DFT results

Task: estimate the HSE06 ΔSCF on r2SCAN geometries result for an O atom (neighbours Ga at 1.91 Å (which has 4 O), In at 2.18 Å (5 O), In at 2.29 Å (6 O), In at 2.36 Å (6 O); 3.76 Å from the defect) at an O vacancy (charge +2; the missing O was bonded to 2 In and 2 Ga; nearest metals In at 2.2 Å, Ga at 2.4 Å, In at 2.5 Å, Ga at 2.6 Å and Ga at 3.4 Å) in amorphous In-Ga mixed oxide with a molar In-to-Ga ratio of 3:1 (remark: not checked against measurements; a learned potential made the glass; includes a lasting rearrangement of the glass; without the cell's charged background, about 0.2 eV higher per unit of positive charge).
Answer: ΔBE(O 1s) relative to the O mean in the defect-free film 0.59 eV

Task: estimate the hybrid DFT (HSE06) result for As on Ga's site in ZnInGaO4 (R3m) (with the pure elements as reservoirs) (remark: not checked against measurements).
Answer: defect formation energy E^f for a mid-gap Fermi level 1.67 eV, favoured charge state with the Fermi energy at the middle of the band gap 2 e and formation energy in the +2 charge state with the Fermi level at the valence band maximum -1.37 eV

Q: What does DD-PBE0 on HSE06 geometries give for a C–B defect pair (C_O–B_Si) in low quartz (SiO₂) (charge -1, spin 1, about C1 symmetry, nucleus: O with 2 Si at 1.60 to 1.63 Å, 2.78 Å from the atom with the most spin)?
A: The ¹⁷O isotropic hyperfine coupling constant is -13.7 MHz, the ¹⁷O dipolar hyperfine coupling T (A∥ = a_iso + 2T) is -1.78 MHz, the ¹⁷O quadrupole coupling constant is -5.40 MHz and the Voronoi spin population of the atom is 0.029 electrons.

Q: What does DD-PBE0 on HSE06 geometries give for Si incorporated on the Al sublattice (Si_Al) in α-Al₂O₃ (R-3c) (charge 0, spin 1/2, about C3 symmetry, nucleus: Al with 6 O at 1.80 to 1.98 Å, 3.7 Å from the atom with the most spin, mean of 3 alike) (remark: this charge is never the stable one; the isotropic part lacks core polarization)?
A: The ²⁷Al isotropic hyperfine coupling constant is 10.5 MHz and the axial hyperfine coupling constant b of ²⁷Al with A∥ = a + 2b is 0.88 MHz.

Task: estimate the ωB97X-D3(BJ) result for gaseous IrCp(NH3)⁺ (doublet, cation of: ammine(cyclopentadienyl)iridium).
Answer: zero-point vibrational energy 3.362 eV

Q: What does BEEF-vdW on rev-vdW-DF2 geometries give for an ordered monolayer of the thiol C10H5F17S (R-SH → RS* + ½ H2, R = 1H,1H,2H,2H-perfluorodecyl) on clean Au(111) (2.75 molecules per nm², 1 per cell) (remark: not checked against measurements; without the herringbone reconstruction)?
A: The work function of the surface without the monolayer is 5.37 eV.

Q: What does DD-r2SCAN give for an O–H defect pair (Oᵢ–Hᵢ) in bixbyite In₂O₃ (Ia-3) (in its lowest form at each charge) (remark: the pair may not be bound; the supercell may bias an open shell's anisotropy; not checked against measurements)?
A: The minimum dE_f/dε over defect orientations for biaxial tensile strain in the (001) plane, q = +2, EF at the VBM is -186 meV/%, the maximum dE_f/dε over defect orientations for biaxial tensile strain in the (001) plane, q = +2, EF at the VBM is -136 meV/%, the minimum ∂E_form/∂ε over orientations, uniaxial tension along [110] with lateral relaxation, charge state +2, Fermi level at Ev is -105 meV/% and the maximum strain derivative of the defect formation energy over orientations, uniaxial tension along [110], charge state +2, Fermi level at the VBM is -18 meV/%.

Q: What does ωB97X-D3(BJ) give for gaseous Fe(chd)(CO)2⁻ (doublet, anion of: dicarbonyl(1,3-cyclohexadiene)iron)?
A: The min. Fe-C distance (centre to ligand) is 1.741 angstrom, the longest Fe–C distance from the central atom to a ligand is 2.127 angstrom, the C–Fe–C angle is 99 degrees, the smallest C-Fe-chd angle is 126 degrees and the largest C-Fe-chd angle is 131 degrees.

Task: estimate the PBEsol ΔSCF on r2SCAN+rVV10 geometries result for a C atom (bonded to O and 2 C; one of 4 alike) of gaseous bis(acetylacetonato)palladium (Pd(acac)2) (isolated molecule) (remark: its lab check passed, but lacked some of these elements).
Answer: C 1s ionization potential (IP, relative to vacuum, aligned to one experimental line) 292.01 eV and ΔBE(C 1s) vs. gas-phase CH₄ (reference C bonded to 4 H) 1.17 eV

Task: estimate the transition-state theory on r2SCAN+rVV10 result for MoOCl4 adsorbed on a full inhibitor layer of 3-hexyne (bound by hexyne → C6H9* + ½ H2; 3.3 per nm²) on bare Mo(110) (1.54 nm² cell, gas at 10 Pa) (remark: not checked against measurements; the adsorbed precursor is ionized, so this holds only at about one per cell; with estimated vibrations).
Answer: log10 θ_mol,eq (fractional, non-reactive) at 400 °C 0.0

Q: What does RPBE ΔSCF on r2SCAN+rVV10 geometries give for a C atom (bonded to 3 H and C; 2.4 Å above the adsorbate-free surface's top heavy atom) of intact adsorbed C2H6 on (0001) face of ruthenium with 25% of its hcp hollows filled by oxygen in a 2×2 superstructure (coverage 0.99 per nm²)?
A: The carbon 1s electron binding energy below the Fermi level after calibration against a single experimental peak is 284.44 eV.

Task: estimate the hybrid DFT (HSE06) result for an Ar interstitial (Arᵢ) in GeSi₃ (P-4m2) (an ordered alloy) (remark: a lower state may be missing; this method missed its lab check).
Answer: only stable charge state 0.00 e

Task: estimate the CCSD(T)//ωB97X-D3(BJ) result for electron-impact cracking of CHCl gas to CH⁺ + Cl + 2e⁻ (remark: a ground state's spin is unsure; spin-contaminated).
Answer: thermodynamic threshold energy at 0 K 14.53 eV

Q: What does RPBE on r2SCAN+rVV10 geometries give for one Li atom on free-standing monolayer 1T-HfS2 with one S vacancy in the upper face (remark: the same calculation in r2SCAN+rVV10 missed its lab check; a site away from the opening is lower)?
A: The −ΔE_ads at the most stable site, relative to the free atom is 2.35 eV and the relative energy of the deepest site (zero: adatom on pristine sheet) is 0.25 eV.

Q: What does one-shot HSE06 on r2SCAN+rVV10 orbitals and geometries give for a free-standing (0001) film of 2 cation layers cut from wurtzite (P63mc) ZnO (bare, faces named by its polarization as cut) (remark: not checked against measurements; the film left that phase as it relaxed, and what it became depends on the search; the k-mesh can miss a band edge)?
A: The ionisation energy EI on the P+ side is 6.43 eV, the ionization potential of the negatively polarized surface is 6.45 eV, the electron affinity (EA) on the face with positive polarisation charge is 3.13 eV, the depth of the conduction band minimum below the vacuum level of the negative polar face is 3.14 eV and the calculated VBM–CBM gap (counting any surface states) is 3.30 eV.

Task: estimate the LAK on r2SCAN geometries result for an O atom (bonded to 3 In and 1 Zn; 3.87 Å from the defect) at interstitial H (charge -1; as a hydroxyl; nearest metals In at 2.6 Å, In at 2.6 Å, Zn at 2.7 Å, In at 2.7 Å and Zn at 2.7 Å) in amorphous In-Zn mixed oxide with a molar In-to-Zn ratio of 1:1 (remark: such values missed their lab check; a learned potential made the glass; the structure isn't a minimum in HSE06; it may ionize in a larger cell; metals trap two of the electrons, and in HSE06 such forms are almost never as stable as charge +1; includes a lasting rearrangement of the glass).
Answer: ¹⁷O quadrupole coupling constant (C_Q) 1.36 MHz

Q: What does transition-state theory on ωB97M-V//r2SCAN+rVV10 give for the reaction O-H* + HfCl4 → O-HfCl3* + HCl at a full inhibitor layer of acetylacetone (enol) (bound by Hacac + OH* → C5H7O2* + H2O; 3.3 per nm²) on a-HfO₂ (6.7 OH/nm²) (1.19 nm² cell, gas at 10 Pa) (remark: not checked against measurements; from a constrained structure, not a true saddle; one patch of a glass that a learned potential made; the top may be a constrained point on the way into the layer; with estimated vibrations)?
A: The log k (base 10, k in s⁻¹) for the surface reaction from the adsorbed state at 250 °C is 7.6.

Q: What does hybrid DFT (HSE06) give for a K interstitial (Kᵢ) in Si-I (charge +1)?
A: The K–Si interatomic distance (4 closest Si neighbours) is 2.56 angstrom, the spring constant along the K–Si axis for each of the 4 nearest Si atoms is 6.6 eV/Å², the distance from K to each of its 5th through 10th closest Si neighbors is 2.82 angstrom and the radial spring constant between potassium and the 5th to 10th closest silicon atoms is 3.6 eV/Å².

Task: estimate the r2SCAN on r2SCAN+rVV10 geometries result for the 2H polytype of MoSe₂ (P63/mmc) with vanadium replacing 12.5% of the molybdenum (2.0×10²¹ dopant atoms per cm³) (bulk layered crystal, periodic array of neutral dopants, at the undoped r2SCAN+rVV10 lattice) (remark: the same calculation in HSE06 missed its lab check).
Answer: rigid-band optical mass change on switching on spin-orbit coupling (undoped host at the same hole concentration) 5 %

Task: estimate the r2SCAN-D4//ωB97X-D3(BJ) result for the gas-phase ion-pair formation e⁻ + SiMe2(OtBu) → SiMe2⁻ + OtBu⁺ (rearranged) + e⁻ (remark: not checked against measurements).
Answer: thermodynamic threshold energy at 0 K 9.19 eV

Task: estimate the hybrid DFT (HSE06) result for Sr on a lattice site (Sr_Ge) in diamond-cubic Ge (Fd-3m) (remark: an unsure finite-size correction; not converged with the cell's size; spin-orbit coupling matters here, and is left out; a charge may not be stable; this method missed its lab check).
Answer: transition level ε(0/1-) measured from the VBM 0.23 eV, transition level ε(0/1-) measured down from the CBM 0.53 eV, transition level ε(1-/2-) measured from the VBM 0.35 eV and transition level ε(1-/2-) measured down from the CBM 0.41 eV

Task: estimate the scalar-relativistic r2SCAN result for a single gas-phase pair of neutral Ne and Sn atoms (lowest electronic state found).
Answer: relative energy E_rel of the second-lowest vs. the lowest electronic configuration found at 2.8 Å 0.29 eV

Q: What does optB88-vdW//r2SCAN+rVV10 give for the reaction [C2H3O2]* + HfCl4 → Cl* + [C2H3O2]HfCl3 at a full inhibitor layer of acetic acid (bound by AcOH + OH* → C2H3O2* + H2O; 3.4 per nm²), less one molecule per cell, on a-WO₃ surface (4.1 OH nm⁻²) representing the native oxide of tungsten (1.46 nm² cell) (remark: not checked against measurements; from a constrained structure, not a true saddle; one patch of a glass that a learned potential made)?
A: The saddle-point energy relative to the isolated reactants is -0.20 eV.

Q: What does DFT (r2SCAN) give for Co substituting for Si at the coincidence interface of Si-terminated CoSi2(111) with bcc Ta(110) (one antisite atom per 1.22 nm², matched at 5:8 surface cells, rotated by 24.7°, Ta strained by 0.5% and -1.5%) (remark: not checked against measurements; an idealized interface, with no sites tried inside the Ta; the antisite atom relaxes over 1 Å off that site)?
A: The E_seg at the most stable segregation site, relative to a substitutional site in bulk CoSi₂ (negative if bound) is -0.87 eV.

Task: estimate the ωB97M-V//r2SCAN+rVV10 result for HfBr₄/α-MoO₃(010) (clean surface) (coverage 0.77 per nm², intact) (remark: not checked against measurements).
Answer: adsorption energy E_ads (negative = exothermic) -0.58 eV

Q: What does scalar-relativistic CCSD(T) give for a single gas-phase pair of neutral Ni and Sb atoms (lowest electronic state found, spin-unrestricted) (remark: unlike r2SCAN's)?
A: The excess of α over β electrons at an interatomic distance of 2 Å is 3.

Q: What does PBEsol + Landauer transport give for the P-decorated Σ3(111)/[1-10] coherent twin GB in fcc-Cu (substituting for Cu, 6.02 solute atoms per nm²) (remark: the same calculation in r2SCAN missed its lab check on pure metals' clean boundaries; the solute hardly binds there; the solute's site lies off the boundary plane; may not be converged)?
A: The ΔγGB (specific resistance change from the clean GB) is 0.271 fΩ m², the AR is 0.297 fΩ m², the R̄ is 24.9 % and the G/A (Landauer) is 0.8374 ×10¹⁵ S/m².

Q: What does r2SCAN+rVV10 give for the reaction Si-OH + H2O → Si-OH + H2O of one molecule with one Si-OH bond in amorphous SiO2 with one OH group to six Si (modelled as Si36O75H6) (at one 1.62 Å bond picked for a low product, with the attacked Si bonded to 4 O, and the leaving O to 1 H and 1 Si at an angle of 116° to the bond, in the product) (remark: the glass is a bond-switching model)?
A: The distance of the molecule's oxygen atom from the attacked silicon atom is 1.59 angstrom.

Task: estimate the hybrid DFT (HSE06) result for Ge on Se's site in wurtzite CdSe (P63mc).
Answer: distance between Ge and its nearest neighbor Se in the +4 charge state 2.54 angstrom, off-center displacement of Ge (charge state +4) 2.24 angstrom, distance between Ge and its nearest neighbor Se in the +2 charge state 2.52 angstrom, off-center displacement of Ge (charge state +2) 1.98 angstrom, distance between Ge and its nearest neighbor Cd in the 0 charge state 2.60 angstrom and off-center displacement of Ge (charge state 0) 0.07 angstrom

Q: What does DFT (r2SCAN) give for an O atom (bonded to 1 In and 3 Zn; 3.32 Å from the defect) at an O vacancy (charge 0; the missing O was bonded to 4 Zn; nearest metals Zn at 1.5 Å, Zn at 1.8 Å, Zn at 2.0 Å, Zn at 2.4 Å and Zn at 3.2 Å) in amorphous In-Zn oxide (In:Zn = 1:5) (remark: not checked against measurements; a learned potential made the glass; with the core hole its sign may differ)?
A: The O 1s binding energy shift in the initial-state approximation, relative to the O mean in the pristine film is 0.65 eV and the initial-state oxygen 1s core-electron binding energy minus that of the same atom without the defect is 0.01 eV.

Q: What does rev-vdW-DF2 give for I2 adsorbed on Si-terminated IrSi(011) (axes b < a < c) (remark: some starts fell apart, so it may be short-lived)?
A: The shortest interfacial I–Si bond, adsorbate I to surface Si is 2.58 angstrom, the shortest interfacial I–Ir bond, adsorbate I to surface Ir is 3.02 angstrom and the d_I–I of the adsorbed species is 2.96 angstrom.

Q: What does r2SCAN-D4//ωB97X-D3(BJ) give for the gas-phase dissociative electron attachment e⁻ + NEtMe2 → CH3N(CH2)CH2CH3⁻ + H (parent molecule: ethyldimethylamine) (remark: not checked against measurements)?
A: The thermodynamic threshold energy at 0 K is 4.10 eV.